| formula | space group | case | functional | remark | result |
|---|---|---|---|---|---|
| PbNiK₂O₄ | #10 | - | GGA-PBEsol | doubtful: the gap is so narrow that the bands may be inverted | mean electron effective mass 0.48 electron masses |
| Ru7Al3 | C2/m | - | GGA-PBEsol | - | lowest optical phonon at the zone centre (negative if imaginary) 51.77 cm⁻¹ |
| Au₃Ba₆Sb₂As | #15 | - | HISS | - | theoretical band gap 1.1 eV |
| ordered PuSe₀.₂₅S₀.₇₅ | #221 | +2.4% (001) biaxial strain | PBEsol+SOC | - | net magnetic moment 2.5 μB per atom |
| GaTlZnSe₂Te₂ | #5 | - | r²SCAN | - | transverse speed of sound in a polycrystal 1.759 km/s; elastic Debye temperature 187.7 K |
| C14H10N4O4 | P-1 | - | TASK | - | theoretical band gap 3.2 eV |
| Mo₇Ta | #123 | - | r²SCAN | - | volume 16 Å³ per atom |
| Ti3Ni3Si2Ge | P-6 | - | MACE-MPA-0 (machine-learned potential) | without LO-TO splitting | highest zone-center phonon frequency 380 cm⁻¹ |
| W₂ZnLa₂Sr₂O₁₂ | #148 | - | GGA-PBEsol | - | volume 13 Å³ per atom |
| Pb2CoTeO6 | R-3 | +2.4% uniaxial strain along [0001] | PET-OMat-S (machine-learned potential) | - | energy relative to the unstrained cell 3.366 meV/atom; uniaxial stress, positive in tension 3.267 GPa |
| TiSi₃NbC₅ | #156 | [0001] axis strained by +1%, remaining dimensions unchanged | GGA-PBEsol | - | density of states within about 0.2 eV of the Fermi level 0.316 states/eV per atom; energy relative to the unstrained cell 1.254 meV/atom; uniaxial stress, positive in tension 3.724 GPa |
| Pt₂PdAsTe | #11 | - | rMS-RPBEl | - | formation energy -0.3 eV per atom |
| C4H5N3O2 | P1 | at 4 GPa | MN12-SX | - | theoretical band gap 3.1 eV |
| Al₃CuNiPdZr₃ | #174 | - | EAM (force field) | doubtful: it relaxed to a cell whose proportions differ from the given one's by over 8% | bulk modulus 118 GPa |
| strontium orthostannate | #64 | - | TM | - | volume 15 Å³ per atom |
| LaYAl2 | Fm-3m | - | LDA | doubtful | mean Fermi velocity 5.179 10⁵ m/s |